DFT results

| Crystal | Case | Theory | Remark | Share of the conduction band edge on Ce [%] | Spin splitting of the conduction band edge (minority minus majority) [eV] |
|---|---|---|---|---|---|
| cubic SrTiO3 (Pm-3m) with Ce on 6.25% of the Sr sites (1.0×10²¹ cm⁻³) | periodic array of neutral dopants, at the undoped r2SCAN lattice, no spin-orbit coupling | LAK on r²SCAN geometries | not checked against measurements; forms that distort the whole host were lower | 0.3 | -0.001 |
| Zn2SnO4 (P4122) with Ce/(Ce+Zn) = 3.12% (7.7×10²⁰ cm⁻³) | periodic supercell, dopant charge state q = 0, site next to 4 O, undoped r2SCAN cell parameters, SOC not included | DFT-r2SCAN | not checked against measurements; the relaxation didn't fully converge | 0.6 | 0.004 |